Calculated properties

CCSD(T)//ωB97X-D3(BJ) run on the gas-phase protolysis Si(CH3)(N(CH3)2)(NH2)2 + NH3 → Si(N(CH3)2)(NH2)3 + CH4 (remark: the same calculation in ωB97M-V missed its lab check on activation energies) finished: ΔH‡(298 K) relative to separated reactants on the singlet surface = 186.3 kJ mol⁻¹